Computed values

crystal & case & theory & remark & mean ICOHP of the intact back bonds to F, O before the modification (lifted surface Ti bonded to 1 F of the added atoms) [eV] & mean ICOHP of the intact back bonds to F, O after the modification (lifted surface Ti bonded to 1 F of the added atoms) [eV] \\
\hline
rearranged fluorinated (110)-oriented rutile TiO$_2$ surface with terminal and bridging F species, after adsorption of 1.7 × 10¹⁴ HF molecules/cm² & 1.15 nm² cell & r2SCAN+rVV10 & a rebuilt layer, which a real surface needn't reach; from a provisional projection; sensitive to the slab's thickness & -3.60 & -3.49 \\